Relaxed structures from a DFT study of HfCp(NMe2)3 adsorbed on Si(111), with one Cl on each top Si atom

They can include metastable forms and reference structures, such as a clean host or a free molecule. Learned potentials proposed many of the starting structures, and made any amorphous part.

A slab (C11Cl9H32HfN3Si54), relaxed in r2SCAN+rVV10 with the first 27 atoms held:
110
Lattice="11.531 0 0 -5.7655 9.9862 0 0 0 35" pbc="T T F"
H 1.921 1.11 5
H 5.765 1.11 5
H 9.609 1.11 5
H 0 4.439 5
H 3.843 4.439 5
H 7.687 4.439 5
H -1.922 7.767 5
H 1.921 7.767 5
H 5.765 7.767 5
Si 1.922 1.11 6.495
Si 5.766 1.11 6.495
Si 9.609 1.11 6.495
Si 0 4.438 6.495
Si 3.844 4.438 6.495
Si 7.687 4.438 6.495
Si -1.922 7.767 6.495
Si 1.922 7.767 6.495
Si 5.766 7.767 6.495
Si 0 0 7.28
Si 3.844 0 7.28
Si 7.687 0 7.28
Si -1.922 3.329 7.28
Si 1.922 3.329 7.28
Si 5.766 3.329 7.28
Si -3.844 6.657 7.28
Si 0 6.657 7.28
Si 3.844 6.657 7.28
Si -0.001 -0.001 9.628
Si 3.846 0.001 9.629
Si 7.687 -0.001 9.628
Si -1.922 3.329 9.628
Si 1.923 3.327 9.63
Si 5.765 3.327 9.629
Si -3.844 6.657 9.627
Si 0.004 6.657 9.629
Si 3.844 6.656 9.629
Si 0 2.218 10.414
Si 3.845 2.219 10.422
Si 7.689 2.218 10.415
Si -1.92 5.55 10.409
Si 1.925 5.545 10.419
Si 5.766 5.546 10.413
Si -3.841 8.877 10.41
Si 0.001 8.876 10.418
Si 3.843 8.876 10.413
Si -0.002 2.219 12.769
Si 3.845 2.221 12.781
Si 7.69 2.216 12.771
Si 1.928 5.542 12.776
Si 5.766 5.543 12.767
Si -1.92 5.551 12.761
Si -3.84 8.877 12.763
Si 0.003 8.874 12.775
Si 3.842 8.874 12.768
Si 1.919 1.107 13.535
Si 5.769 1.108 13.544
Si 9.611 1.105 13.544
Si -0.002 4.439 13.534
Si 7.694 4.438 13.53
Si -1.921 7.766 13.542
Si 1.924 7.761 13.544
Si 5.769 7.764 13.522
Si 3.851 4.439 13.562
Cl 1.901 1.103 15.599
Cl 5.775 1.109 15.609
Cl 9.608 1.096 15.607
Cl -0.018 4.45 15.596
Cl 7.714 4.446 15.593
Cl 3.88 4.453 15.627
Cl 1.925 7.747 15.608
Cl -1.93 7.766 15.605
Cl 5.759 7.774 15.585
H 1.831 3.55 17.529
H 3.734 2.062 17.575
H 6.639 6.207 17.836
H 3.773 8.484 17.753
H 6.42 3.555 18.054
H 5.319 8 18.459
C 3.804 2.285 18.649
C 2.011 3.833 18.574
H 1.705 4.877 18.684
H 1.669 7.534 18.679
C 4.272 8.192 18.689
C 6.609 5.653 18.762
N 3.406 3.645 18.935
C 6.503 4.25 18.876
H 4.828 2.091 18.968
H 3.152 1.564 19.167
H 1.345 3.218 19.2
N 3.642 7.041 19.299
H 4.229 9.068 19.356
C 2.254 7.364 19.597
Hf 4.354 5.195 19.876
C 6.656 6.197 20.07
H 1.774 6.563 20.163
H 2.185 8.283 20.199
C 6.479 3.923 20.252
H 6.724 7.245 20.322
H 6.386 2.931 20.672
C 6.578 5.127 20.992
H 2.683 3.095 21.517
N 3.413 5.049 21.684
H 6.581 5.212 22.068
H 4.002 6.998 22.205
C 2.791 3.881 22.265
H 1.79 4.117 22.66
C 3.543 6.113 22.657
H 3.376 3.475 23.106
H 2.562 6.416 23.053
H 4.16 5.815 23.519

A slab (C11Cl9H32HfN3Si54), relaxed in r2SCAN+rVV10 with the first 27 atoms held:
110
Lattice="11.531 0 0 -5.7655 9.9862 0 0 0 35" pbc="T T F"
H 1.921 1.11 5
H 5.765 1.11 5
H 9.609 1.11 5
H 0 4.439 5
H 3.843 4.439 5
H 7.687 4.439 5
H -1.922 7.767 5
H 1.921 7.767 5
H 5.765 7.767 5
Si 1.922 1.11 6.495
Si 5.766 1.11 6.495
Si 9.609 1.11 6.495
Si 0 4.438 6.495
Si 3.844 4.438 6.495
Si 7.687 4.438 6.495
Si -1.922 7.767 6.495
Si 1.922 7.767 6.495
Si 5.766 7.767 6.495
Si 0 0 7.28
Si 3.844 0 7.28
Si 7.687 0 7.28
Si -1.922 3.329 7.28
Si 1.922 3.329 7.28
Si 5.766 3.329 7.28
Si -3.844 6.657 7.28
Si 0 6.657 7.28
Si 3.844 6.657 7.28
Si 0.001 0 9.628
Si 7.687 0 9.63
Si -1.922 3.328 9.63
Si 1.922 3.329 9.628
Si 5.767 3.328 9.63
Si -3.843 6.654 9.629
Si -0.002 6.659 9.628
Si 3.846 6.659 9.628
Si -1.921 9.985 9.629
Si 0.001 2.219 10.415
Si 3.845 2.217 10.413
Si 7.688 2.218 10.42
Si -1.921 5.545 10.42
Si 5.767 5.547 10.418
Si 1.922 5.55 10.404
Si -3.843 8.873 10.411
Si 0.001 8.876 10.42
Si 3.846 8.878 10.415
Si 0.002 2.219 12.771
Si 3.843 2.216 12.767
Si 7.688 2.218 12.779
Si -1.919 5.543 12.777
Si 5.765 5.545 12.774
Si 1.921 5.551 12.752
Si -3.843 8.87 12.765
Si 0.002 8.875 12.778
Si 3.846 8.878 12.771
Si 1.923 1.102 13.532
Si 5.764 1.109 13.547
Si 9.613 1.11 13.546
Si 0.011 4.438 13.54
Si 3.835 4.437 13.527
Si 7.688 4.438 13.55
Si -1.922 7.763 13.54
Si 1.928 7.765 13.54
Si 5.766 7.765 13.541
Cl 1.926 1.082 15.595
Cl 5.754 1.115 15.613
Cl 9.622 1.116 15.611
Cl 7.686 4.441 15.615
Cl 0.067 4.455 15.601
Cl 3.791 4.454 15.587
Cl -1.932 7.759 15.604
Cl 1.946 7.753 15.602
Cl 5.765 7.764 15.605
H 5.404 5.607 17.655
H -0.055 7.168 17.691
H 3.363 2.536 17.764
H -1.436 5.258 17.828
H 0.696 2.472 17.938
H 5.009 4.027 18.336
H 4.08 7.592 18.321
C 5.084 5.088 18.57
C 2.791 2.53 18.68
C 0.333 6.939 18.693
C 1.382 2.488 18.772
C -0.99 4.978 18.794
H 1.335 7.368 18.755
H -1.001 3.89 18.866
N 0.35 5.506 18.934
N 3.834 5.618 19.075
H 5.895 5.218 19.305
C 3.985 7.053 19.276
H -0.303 7.466 19.422
H -1.66 5.375 19.574
Hf 2.084 4.743 19.727
H 3.137 7.469 19.825
H 4.889 7.273 19.865
C 3.315 2.573 19.997
C 1.033 2.509 20.143
H 4.36 2.624 20.264
H 0.031 2.504 20.547
C 2.228 2.557 20.901
N 1.97 5.679 21.543
H -0.103 5.985 21.563
H 4.033 5.5 21.888
H 2.296 2.589 21.978
C 0.75 6.015 22.243
C 3.113 5.743 22.427
H 0.805 7.025 22.677
H 3.232 6.75 22.854
H 0.545 5.323 23.077
H 3.023 5.045 23.276

A slab (C11Cl9H32HfN3Si54), relaxed in r2SCAN+rVV10 with the first 27 atoms held:
110
Lattice="11.531 0 0 -5.7655 9.9862 0 0 0 35" pbc="T T F"
H 1.921 1.11 5
H 5.765 1.11 5
H 9.609 1.11 5
H 0 4.439 5
H 3.843 4.439 5
H 7.687 4.439 5
H -1.922 7.767 5
H 1.921 7.767 5
H 5.765 7.767 5
Si 1.922 1.11 6.495
Si 5.766 1.11 6.495
Si 9.609 1.11 6.495
Si 0 4.438 6.495
Si 3.844 4.438 6.495
Si 7.687 4.438 6.495
Si -1.922 7.767 6.495
Si 1.922 7.767 6.495
Si 5.766 7.767 6.495
Si 0 0 7.28
Si 3.844 0 7.28
Si 7.687 0 7.28
Si -1.922 3.329 7.28
Si 1.922 3.329 7.28
Si 5.766 3.329 7.28
Si -3.844 6.657 7.28
Si 0 6.657 7.28
Si 3.844 6.657 7.28
Si 3.846 0 9.63
Si 1.922 3.325 9.627
Si 5.765 3.328 9.629
Si 9.609 3.328 9.629
Si -3.844 6.659 9.628
Si -0.002 6.659 9.627
Si 3.843 6.657 9.627
Si -5.765 9.983 9.629
Si 1.923 9.985 9.63
Si 0 2.215 10.412
Si 3.845 2.218 10.419
Si 7.687 2.218 10.416
Si -1.923 5.548 10.412
Si 1.919 5.545 10.405
Si 5.767 5.547 10.411
Si -3.841 8.877 10.419
Si 0.002 8.876 10.421
Si 3.845 8.874 10.417
Si -0.001 2.213 12.766
Si 3.845 2.22 12.777
Si 7.687 2.217 12.772
Si -1.926 5.548 12.767
Si 1.916 5.545 12.754
Si 5.766 5.547 12.764
Si -3.841 8.876 12.777
Si 0.004 8.874 12.779
Si 3.845 8.872 12.774
Si 1.923 1.111 13.545
Si 5.766 1.108 13.548
Si 9.608 1.106 13.54
Si -0.004 4.433 13.524
Si 3.839 4.446 13.529
Si 7.685 4.437 13.539
Si -1.918 7.764 13.546
Si 1.926 7.756 13.541
Si 5.77 7.762 13.542
Cl 1.923 1.12 15.611
Cl 5.771 1.109 15.613
Cl 9.605 1.109 15.603
Cl -0.02 4.415 15.586
Cl 7.682 4.441 15.603
Cl 3.831 4.501 15.589
Cl 1.956 7.704 15.602
Cl -1.908 7.759 15.611
Cl 5.779 7.751 15.604
H 5.617 3.581 17.629
H 3.935 8.989 17.621
H 1.896 3.71 17.745
H 1.585 9.153 17.925
H 0.42 5.924 18.026
H 4.053 3.08 18.274
H 6.571 5.756 18.285
C 4.991 3.571 18.532
H 4.91 7.922 18.631
C 4.016 8.55 18.626
C 1.603 4.159 18.683
C 0.817 5.322 18.83
C 1.664 8.649 18.9
N 4.776 4.908 19.046
N 2.826 7.788 18.963
H 0.743 8.09 19.064
C 6.07 5.547 19.242
H 5.514 2.942 19.271
H 4.185 9.377 19.334
Hf 3.116 5.913 19.744
H 1.713 9.445 19.66
H 6.742 4.9 19.827
H 5.971 6.485 19.792
C 1.95 3.698 19.978
H 2.557 2.834 20.204
C 0.681 5.586 20.214
H 0.15 6.416 20.658
C 1.378 4.578 20.924
N 3.875 6.491 21.554
H 3.095 8.435 21.591
H 4.772 4.62 21.875
H 1.468 4.505 21.998
C 3.569 7.714 22.261
C 4.534 5.537 22.42
H 4.48 8.177 22.669
H 5.476 5.943 22.818
H 2.891 7.543 23.113
H 3.911 5.264 23.288

A slab (C11Cl9H32HfN3Si54), relaxed in r2SCAN+rVV10 with the first 27 atoms held:
110
Lattice="11.531 0 0 -5.7655 9.9862 0 0 0 35" pbc="T T F"
H 1.921 1.11 5
H 5.765 1.11 5
H 9.609 1.11 5
H 0 4.439 5
H 3.843 4.439 5
H 7.687 4.439 5
H -1.922 7.767 5
H 1.921 7.767 5
H 5.765 7.767 5
Si 1.922 1.11 6.495
Si 5.766 1.11 6.495
Si 9.609 1.11 6.495
Si 0 4.438 6.495
Si 3.844 4.438 6.495
Si 7.687 4.438 6.495
Si -1.922 7.767 6.495
Si 1.922 7.767 6.495
Si 5.766 7.767 6.495
Si 0 0 7.28
Si 3.844 0 7.28
Si 7.687 0 7.28
Si -1.922 3.329 7.28
Si 1.922 3.329 7.28
Si 5.766 3.329 7.28
Si -3.844 6.657 7.28
Si 0 6.657 7.28
Si 3.844 6.657 7.28
Si 0 0.001 9.629
Si 3.846 -0.001 9.628
Si 7.685 0.001 9.629
Si -1.923 3.329 9.63
Si 1.922 3.329 9.629
Si 5.766 3.33 9.627
Si -3.841 6.659 9.627
Si 0 6.655 9.63
Si 3.842 6.659 9.628
Si 0 2.22 10.416
Si 3.844 2.219 10.41
Si 7.687 2.219 10.417
Si -1.922 5.547 10.42
Si 1.923 5.547 10.419
Si 5.767 5.551 10.405
Si -3.841 8.878 10.412
Si 0.001 8.873 10.419
Si 3.842 8.878 10.412
Si 0 2.22 12.772
Si 3.845 2.22 12.763
Si 7.684 2.22 12.774
Si -1.923 5.546 12.778
Si 1.925 5.546 12.777
Si 5.768 5.554 12.754
Si -3.84 8.88 12.766
Si 0.001 8.873 12.777
Si 3.841 8.88 12.766
Si 1.924 1.113 13.539
Si 5.762 1.107 13.54
Si 9.609 1.112 13.541
Si 0.001 4.438 13.547
Si 3.857 4.438 13.53
Si 7.679 4.44 13.541
Si -1.923 7.765 13.546
Si 1.926 7.765 13.545
Si 5.767 7.773 13.524
Cl 1.931 1.116 15.603
Cl 5.746 1.104 15.602
Cl 9.613 1.115 15.605
Cl 0.002 4.434 15.613
Cl 3.914 4.418 15.589
Cl 7.624 4.439 15.602
Cl -1.931 7.759 15.611
Cl 1.937 7.759 15.612
Cl 5.764 7.797 15.586
H 7.682 2.052 17.639
H 2.188 3.38 17.622
H 4.205 6.508 17.73
H 9.028 3.977 17.944
H 6.862 6.642 18.027
H 3.561 1.451 18.307
H 2.55 4.985 18.26
C 2.491 3.929 18.524
H 6.255 1.77 18.635
C 7.255 2.209 18.639
C 4.734 6.536 18.67
C 6.136 6.616 18.827
C 8.55 4.173 18.916
N 7.215 3.621 18.977
N 3.746 3.434 19.051
H -2.986 5.251 19.076
C 3.63 1.997 19.26
H 1.676 3.806 19.257
H 7.869 1.637 19.353
H 9.205 3.723 19.68
H 4.483 1.607 19.82
H 2.725 1.757 19.839
Hf 5.457 4.346 19.751
C 4.151 6.485 19.962
H 3.097 6.407 20.18
C 6.422 6.607 20.212
H 7.403 6.641 20.663
C 5.194 6.531 20.915
H 7.623 3.077 21.614
N 5.556 3.41 21.568
H 3.488 3.608 21.88
H 5.077 6.5 21.988
C 6.759 3.043 22.28
C 4.395 3.341 22.43
H 6.685 2.025 22.69
H 4.254 2.326 22.831
H 6.958 3.714 23.131
H 4.479 4.019 23.296

A slab (C11Cl9H32HfN3Si54), relaxed in r2SCAN+rVV10 with the first 27 atoms held:
110
Lattice="11.531 0 0 -5.7655 9.9862 0 0 0 35" pbc="T T F"
H 1.921 1.11 5
H 5.765 1.11 5
H 9.609 1.11 5
H 0 4.439 5
H 3.843 4.439 5
H 7.687 4.439 5
H -1.922 7.767 5
H 1.921 7.767 5
H 5.765 7.767 5
Si 1.922 1.11 6.495
Si 5.766 1.11 6.495
Si 9.609 1.11 6.495
Si 0 4.438 6.495
Si 3.844 4.438 6.495
Si 7.687 4.438 6.495
Si -1.922 7.767 6.495
Si 1.922 7.767 6.495
Si 5.766 7.767 6.495
Si 0 0 7.28
Si 3.844 0 7.28
Si 7.687 0 7.28
Si -1.922 3.329 7.28
Si 1.922 3.329 7.28
Si 5.766 3.329 7.28
Si -3.844 6.657 7.28
Si 0 6.657 7.28
Si 3.844 6.657 7.28
Si 3.844 0.001 9.629
Si 7.685 0.001 9.628
Si -1.921 3.325 9.627
Si 1.923 3.329 9.63
Si 5.765 3.328 9.629
Si -3.843 6.657 9.627
Si 0.003 6.659 9.627
Si 3.843 6.657 9.628
Si -5.765 9.985 9.627
Si 0.002 2.217 10.415
Si 3.845 2.219 10.42
Si 7.688 2.218 10.417
Si -1.918 5.546 10.402
Si 1.923 5.547 10.419
Si 5.765 5.548 10.413
Si -3.843 8.876 10.414
Si -0.001 8.877 10.418
Si 3.842 8.877 10.41
Si -1.916 5.547 12.75
Si 0.002 2.216 12.77
Si 3.845 2.219 12.778
Si 7.687 2.22 12.773
Si 1.922 5.546 12.777
Si 5.765 5.549 12.767
Si -3.842 8.875 12.769
Si -0.003 8.876 12.775
Si 3.84 8.879 12.763
Si 1.923 1.105 13.545
Si 5.768 1.109 13.548
Si 9.61 1.109 13.539
Si -0.002 4.434 13.538
Si 3.847 4.439 13.546
Si 7.695 4.446 13.524
Si -1.924 7.757 13.537
Si 1.922 7.769 13.538
Si 5.761 7.77 13.53
Cl 1.925 1.095 15.61
Cl 5.771 1.106 15.613
Cl 9.613 1.111 15.603
Cl -0.02 4.425 15.6
Cl 3.858 4.445 15.611
Cl 7.737 4.477 15.583
Cl -1.935 7.7 15.598
Cl 1.925 7.78 15.602
Cl 5.741 7.781 15.592
H 7.906 2.497 17.645
H 6.304 5.823 17.742
H 0.529 6.4 17.702
H -0.424 8.559 17.8
H -3.924 8.152 17.908
H -1.236 2.633 18.302
H 6.75 3.649 18.318
C 7.624 3.044 18.555
C 0.119 6.192 18.7
C 6.592 6.32 18.656
C -4.257 7.554 18.743
H -0.02 5.111 18.771
C -0.901 8.327 18.763
H -1.833 8.89 18.819
N -1.128 6.906 18.915
N 8.72 3.85 19.053
H 7.323 2.286 19.297
C -1.654 2.989 19.256
H 0.885 6.479 19.438
H -0.228 8.711 19.547
Hf -2.672 5.804 19.702
H 9.603 2.099 19.843
H -0.866 3.505 19.808
C 6.364 5.851 19.974
C -4.058 7.847 20.113
H 5.877 4.926 20.243
H -3.551 8.713 20.514
C 6.905 6.796 20.875
N -1.811 5.43 21.519
H -0.499 7.063 21.545
H 8.517 3.743 21.859
H 6.9 6.724 21.952
C -0.904 6.31 22.222
C -2.339 4.411 22.401
H -0.061 5.75 22.654
H -1.533 3.796 22.829
H -1.398 6.833 23.057
H 8.635 4.843 23.249

A slab (C11Cl9H32HfN3Si54), relaxed in r2SCAN+rVV10 with the first 27 atoms held:
110
Lattice="11.531 0 0 -5.7655 9.9862 0 0 0 35" pbc="T T F"
H 1.921 1.11 5
H 5.765 1.11 5
H 9.609 1.11 5
H 0 4.439 5
H 3.843 4.439 5
H 7.687 4.439 5
H -1.922 7.767 5
H 1.921 7.767 5
H 5.765 7.767 5
Si 1.922 1.11 6.495
Si 5.766 1.11 6.495
Si 9.609 1.11 6.495
Si 0 4.438 6.495
Si 3.844 4.438 6.495
Si 7.687 4.438 6.495
Si -1.922 7.767 6.495
Si 1.922 7.767 6.495
Si 5.766 7.767 6.495
Si 0 0 7.28
Si 3.844 0 7.28
Si 7.687 0 7.28
Si -1.922 3.329 7.28
Si 1.922 3.329 7.28
Si 5.766 3.329 7.28
Si -3.844 6.657 7.28
Si 0 6.657 7.28
Si 3.844 6.657 7.28
Si 3.843 -0.001 9.628
Si 7.687 -0.001 9.629
Si 11.529 -0.001 9.628
Si -1.921 3.327 9.628
Si 1.923 3.331 9.629
Si 5.766 3.328 9.629
Si -3.843 6.657 9.628
Si 0 6.657 9.629
Si 3.845 6.657 9.629
Si 0.003 2.219 10.412
Si 3.845 2.218 10.414
Si 7.688 2.218 10.416
Si -1.921 5.545 10.415
Si 5.767 5.547 10.415
Si 1.923 5.55 10.418
Si -3.845 8.877 10.412
Si 0 8.876 10.416
Si 3.843 8.875 10.419
Si 0.004 2.219 12.766
Si 3.844 2.218 12.769
Si 7.688 2.218 12.771
Si -1.922 5.545 12.77
Si 5.768 5.546 12.77
Si 1.924 5.552 12.775
Si -3.847 8.877 12.765
Si -0.003 8.875 12.772
Si 3.843 8.874 12.776
Si 1.924 1.107 13.543
Si 5.766 1.108 13.54
Si 9.615 1.111 13.535
Si 0.003 4.436 13.537
Si 3.846 4.437 13.535
Si 7.689 4.436 13.545
Si -1.928 7.765 13.532
Si 5.767 7.764 13.542
Si 1.919 7.77 13.554
Cl 1.928 1.103 15.604
Cl 5.768 1.113 15.606
Cl 9.627 1.116 15.597
Cl 0.019 4.418 15.603
Cl 3.846 4.44 15.597
Cl 7.695 4.434 15.607
Cl -1.943 7.758 15.591
Cl 1.903 7.789 15.622
Cl 5.766 7.757 15.603
H 3.929 8.845 17.626
H -0.269 6.299 17.735
H 7.859 0.496 17.788
H -0.264 8.976 17.773
H 2.069 5.79 17.869
H 3.544 4.994 18.412
C -0.52 6.919 18.581
C -0.528 8.334 18.599
H 1.977 4.207 18.665
C 2.491 5.182 18.673
C 3.862 8.689 18.714
C 7.905 0.336 18.877
H 4.151 7.66 18.93
N 2.524 8.965 19.206
H 4.604 9.357 19.18
H 6.928 0.585 19.294
H 8.629 1.061 19.277
C -0.905 6.463 19.866
C -0.914 8.752 19.892
N 2.392 5.852 19.952
H -0.988 5.429 20.17
Hf 1.356 7.596 20.169
H -1.011 9.772 20.233
C -1.145 7.595 20.676
H 4.11 4.924 20.753
C 3.046 5.081 20.988
H 2.593 4.083 21.101
H -1.45 7.586 21.711
H 2.986 5.597 21.946
H 2.946 9.692 21.861
N 1.709 8.024 22.129
C 2.469 9.133 22.666
H 0.538 6.401 22.787
C 1.076 7.266 23.187
H 1.83 9.825 23.237
H 3.255 8.783 23.352
H 0.358 7.872 23.762
H 1.82 6.881 23.9
